formula & symmetry & system & method & remark & electron affinity [eV] \\
\hline
orthorhombic CaTiO3 & - & (001) surface plane, 8.0 Å film & DFT-HSE06 & - & 3.3 \\
Si2GeP3 & - & atomically thin sheet & DFT-PBEsol & doubtful: the result may have an error that comes from the set-up or the analysis & 4.1 \\
MgCdTe2 & P3m1 & (11-20) surface plane, 6.8 Å film & DFT (LDA) & - & 3.7 \\
GeP & C2/m & sheet, 1 layer & PBE+D3(BJ) & - & 4.0 \\
Pb2O3 & P21/c & (010) surface plane, 8.6 Å film & DFT-PBE & - & 4.3 \\
HfO2 & - & (001)-oriented slab, about 8 Å thick, with Ge for the outermost Hf & HSE06@PBE & - & 4.0 \\
In5P2AsSb2 & R3m & (11-20) surface, 8.7 Å film & DFT-r2SCAN & - & 3.9 \\
In2NP & Pmc21 & (110) surface, 16.6 Å film & DFT-PBEsol & - & 4.8 \\
InAlO3 & R3c & (11-20) surface plane, 5.2 Å film & DFT-PBEsol & - & 4.8 \\
WSeS & C2/m & sheet, 1 layer & DFT-PBE & - & 3.5 \\
GeBiSbTe4 & R3m & sheet, 1 layer & r2SCAN+rVV10 & doubtful & 4.8 \\
VOCl & Pmmn & atomically thin sheet, 2 layers & LDA+U & - & 5.2 \\